{"formula": "adsorbed Ta(HCl)(NH2)Cl2 species on the N-terminated (10-11) facet of ε-phase TaN", "xc": "rev-vdW-DF2", "remark": "some starts fell apart, so it may be short-lived", "Ta–N bond distance in the adsorbate [Å]": 2.11, "r_max(N–H), adsorbate-internal bonds [Å]": 1.03}